| crystal | system | theory | remark | ⁷¹Ga quadrupole coupling C_Q (eQV_zz/h) [MHz] | EFG asymmetry parameter η |
|---|---|---|---|---|---|
| non-crystalline In-Ga oxide of metal composition In:Ga = 1:2 | Ga atom (bonded to 5 O; 3.39 Å from the defect) at an O vacancy holding one H (charge -1; as H on metal; the missing O was bonded to 1 In and 3 Ga; nearest metals Ga at 1.4 Å, Ga at 2.0 Å, Ga at 2.3 Å, In at 3.1 Å and Ga at 3.3 Å) | DFT-r2SCAN | such values missed their lab check; a learned potential made the glass; metals trap two of the electrons, and in HSE06 such forms are almost never as stable as charge +1 | 17.6 | 0.34 |
| non-crystalline Ga-Zn oxide of metal composition Ga:Zn = 5:1 | Ga atom (bonded to 4 O; 2.63 Å from the defect) at interstitial H (charge -1; as a hydroxyl; nearest metals Ga at 2.4 Å, Ga at 2.5 Å, Ga at 2.6 Å, Ga at 3.1 Å and Ga at 3.2 Å) | DFT-r2SCAN | such values missed their lab check; a learned potential made the glass; metals trap two of the electrons; includes a lasting rearrangement of the glass | 18.3 | 0.36 |